Calculated properties

| formula | symmetry | case | functional | result |
|---|---|---|---|---|
| VPt4 | Cmmm | (111) surface | r2SCAN | vacuum work function 4.74 eV |
| Br₆GeRb₂ | Fm3̄m | - | r2SCAN+rVV10 | crystallographic density D_x 4.29 g/cm^3; E_coh 2.88 eV atom⁻¹ |